Calculated properties

transition-state theory on ωB97M-V//r2SCAN+rVV10 with a CCSD(T) cluster correction gives the reaction PH3(g) + Cl* → PH2* + HCl(g) (exchange with a surface group; the two bonds swap partners) at a surface Ge atom on Ge(110) surface covered with adsorbed chlorine (lateral cell area of 1.36 nm²) (remark: not checked against measurements; includes the strain of a crowded layer) a lg(r/s⁻¹) per free surface site, gas → TS, 1 Torr, 300 °C of -16.3, a lg(r/s⁻¹) per free surface site, gas → TS, 1 Torr, 400 °C of -13.6, a lg(r/s⁻¹) per free surface site, gas → TS, 1 Torr, 500 °C of -11.6, a base-10 logarithm of the rate constant (s⁻¹) at 300 °C, with the adsorbed state as the initial state of -9.4 and a base-10 logarithm of the rate constant (s⁻¹) at 400 °C, with the adsorbed state as the initial state of -6.6.
HSE06 gives an interfacial Ge dangling bond (Si₂Ge back-bonds) at SiO2 on unstrained Si0.5Ge0.5(001) (0.5 Å into the Si0.5Ge0.5 from interface 2, total charge 0, reaction: Ge-H + H′2 → Ge-H′ + HH′) (remark: one path at one site in one model; this method missed its lab check) an initial state (IS) energy with the noninteracting neutral passivated defect and H2 gas molecule as the reference of 0.33 eV, a saddle-point energy measured from the neutral passivated site and a gas-phase H2 molecule at infinite separation of 2.53 eV and a relative energy of the final state (zero = neutral passivated site alone + H2 gas) of 0.33 eV.
r2SCAN predicts that In_Hf defect near the interface between amorphous HfO2 and the amorphous InGa3Zn2O8 beneath it (d = 5.7 Å from interface 2 (a-HfO2 side), 7-coordinated by O, E_F = E_V of a-InGa3Zn2O8, reservoirs tetragonal In and hcp Hf) (remark: one site in one model; not checked against measurements) has an E_f (q = 0) of 7.91 eV.
PBE0-D3(BJ) on r2SCAN+rVV10 geometries gives one N2 molecule in MgAl2O4 glass (at one cell's bottleneck, in a ring of 4 Al, 1 Mg and 5 O atoms, centred 1.09 Å from the nearest atom of the undisturbed glass, closest contact N to Mg 2.26 Å) (remark: not checked against measurements; a learned potential made the glass; bonds of the glass change; a lower path may be missing) a gas permeation barrier, taken as the maximum insertion energy along the easiest path through the glass with respect to the free gas of 4.51 eV and a migration barrier from the lowest-energy site to the highest saddle point on the most favorable path through the glass of 2.61 eV.
HISS gives nickel substituting for yttrium (Ni(Y)) in bixbyite yttrium oxide (6-fold O-coordinated Y site, mean distance 2.28 Å, total magnetic moment 2 μB for q = -1 and 1 μB for q = -2, metastable configuration for q = -2) (remark: a lower electronic state was found; one vibration describes it poorly; the host also self-traps holes; such values missed their lab check) an emission FWHM at 0 K for hole capture in charge state -2 of 0.46 eV.
HSE06 on r2SCAN geometries gives an O atom (bonded to 1 Ga and 2 Zn; 2.77 Å from the defect) at interstitial H (charge -1; as H on metal; nearest metals Zn at 1.6 Å, Ga at 2.9 Å, In at 3.0 Å, Zn at 3.0 Å and In at 3.5 Å) in amorphous indium gallium zinc oxide with an atomic ratio of In:Ga:Zn = 2:1:2 (remark: such values missed their lab check; a learned potential made the glass; usually not the lowest form at this charge) a nuclear quadrupole coupling constant C_Q of ¹⁷O of 5.23 MHz.
r2SCAN-D4/SMD//B3LYP-D4 gives the aqueous cleavage of the Si-Si bond of SiH2(SiH3)-SiH3 (a cluster model of silicon) by HF2⁻ (4 further explicit waters, etchant at 1 mol/L, an alternative to the lowest path found, direct path with no adduct) (remark: this method missed its lab check) a Gibbs free energy barrier at 25 °C (largest rise from the reactants or any preceding minimum) of 104.8 kJ mol⁻¹.
r2SCAN+rVV10 predicts that one adsorbed Ga atom on an Ni(111) substrate (remark: this method missed its lab check on metal adatoms) has a ΔE_ads from the free atom (negative = exothermic) of -3.690 eV.
PBEsol on r2SCAN geometries predicts that an extra Ga atom in amorphous SiO2 of low density (charge +1, Fermi level at mid-gap, mean over cells' lowest sites) (remark: not checked against measurements; the glass is a bond-switching model) has a solution energy with bulk gallium as the reference state of 1.08 eV and a solution energy relative to a free gallium atom of -1.98 eV.
HISS gives a dangling bond of Ge3≡Ge• type near the Ge(001)/SiO2 interface (0.7 Å into the Ge from interface 1, total charge 0, reaction: Ge• + HCl → Ge-Cl + H) (remark: one path at one site in one model; the released atom ends up bonded, not free; an end point may not be fully relaxed; the reactants have a lower arrangement; not checked against measurements) an E_FS − E_IS of -0.11 eV.
r2SCAN predicts that antimony diffusion by exchange with a vacancy in rhodium aluminide (Pm-3m, #221) (occupying the Al lattice site, associated with a missing Al atom) has a Q_Bader(Sb), lowest-energy state of 0.56 e, a local magnetic moment on Sb in the most stable configuration of 0 μB, a ground-state relaxation volume of 2.3 Å^3, a d_min(Sb-Rh) in the lowest-energy configuration of 2.58 Å and a d_min(Sb-Al) in the lowest-energy configuration of 3.04 Å.
LAK ΔSCF on r2SCAN geometries predicts that a Zn atom (neighbours O at 1.87, 1.89 and 1.91 Å; nearest metal Ga at 2.91 Å; 3.47 Å from the defect) at an O vacancy (charge +2; the missing O was bonded to 3 Ga; nearest metals Ga at 1.9 Å, Ga at 1.9 Å, Ga at 2.1 Å, Ga at 3.2 Å and Zn at 3.5 Å) in amorphous gallium zinc oxide with an atomic Ga:Zn ratio of 2:1 (remark: not checked against measurements; a learned potential made the glass; includes a lasting rearrangement of the glass; without the cell's charged background, about 0.2 eV higher per unit of positive charge) has a Zn 2p XPS binding energy shift vs. the mean over Zn atoms in the defect-free film of 0.65 eV.